First-principles data

With r²SCAN, we obtain for Ba$_{2}$CuF$_{6}$ [Cmce, no. 64] a volumetric mass density of 5.51 g/cm^3, a formation energy with respect to competing phases of -15 meV atom⁻¹ and a cohesive energy of 4.91 eV atom⁻¹. With r²SCAN+U, we obtain for CrO$_{4}$Sn [C2/m, no. 12] a volumetric mass density of 5.99 g/cm^3 and a formation energy with respect to competing phases of 80 meV atom⁻¹. With r²SCAN, we obtain for Na2Cu5S5 [R3m] a volumetric mass density of 4.25 g/cm^3, a formation energy with respect to competing phases of 23 meV atom⁻¹, a cohesive energy of 3.59 eV atom⁻¹ and a DOS at E$_{F}$ of 0.64 per eV per atom. With r²SCAN+U, we obtain for CoMgO$_{6}$Sr$_{3}$ [Cmcm, no. 63] a volumetric mass density of 4.92 g/cm^3 and a formation energy with respect to competing phases of 69 meV atom⁻¹. With r²SCAN+U, we obtain for double perovskite La$_{2}$NiO$_{6}$Pt a volumetric mass density of 8.34 g/cm^3 and a formation energy with respect to competing phases of -47 meV atom⁻¹. With r²SCAN+rVV10, we obtain for RbTlPb2S3 [P-1] a volumetric mass density of 6.28 g/cm^3, a formation energy with respect to competing phases of 39 meV atom⁻¹ and a cohesive energy of 3.38 eV atom⁻¹. With r²SCAN, we obtain for Rh$_{3}$Sn [P6$_{3}$/mmc, no. 194] a volumetric mass density of 11.74 g/cm^3, a formation energy with respect to competing phases of 12 meV atom⁻¹, a cohesive energy of 5.16 eV atom⁻¹ and a DOS at E$_{F}$ of 0.79 per eV per atom. Calculations on H$_{6}$ThTi$_{2}$ [Imm2, no. 44] with r²SCAN yield a volumetric mass density of 6.80 g/cm^3, a formation energy with respect to competing phases of 42 meV atom⁻¹, a cohesive energy of 3.77 eV atom⁻¹ and a DOS at E$_{F}$ of 0.37 per eV per atom.